compound  system  method  remark  binding energy (positive if bound) relative to interstitial H 7.2 Å into the 4H-SiC (Fermi level at the VBM of 4H-SiC) [eV]  binding energy (positive if bound) relative to interstitial H 7.2 Å into the 4H-SiC (Fermi level at mid-gap of 4H-SiC) [eV]  binding energy (positive if bound) relative to interstitial H 7.2 Å into the 4H-SiC (Fermi level at the CBM of 4H-SiC) [eV]
complex of added hydrogen and a trivalent carbon center (back-bonded to three Si) near the interface in structural model 2 of SiO2-covered polar-face 4H-SiC  interface 2 (SiO2 on the carbon face, (000-1), of 4H-SiC), 1.0 Å into the 4H-SiC  r2SCAN  one site in one model; a lower structure may be missing; the same calculation in HSE06 missed its lab check  2.95  4.17  1.88